crystal & case & functional & remark & indium-115 quadrupolar coupling C_Q [MHz] \\
\hline
InGaZnO$_{4}$ in the amorphous phase & In atom (bonded to 5 O; 3.89 Å from the defect) at an O vacancy (charge +2; the missing O was bonded to 2 In and 1 Ga; nearest metals Ga at 2.1 Å, In at 2.5 Å, In at 2.5 Å, Ga at 2.6 Å and Ga at 3.3 Å) & HSE06 on r²SCAN geometries & such values missed their lab check, which had only other elements; a learned potential made the glass & -85 \\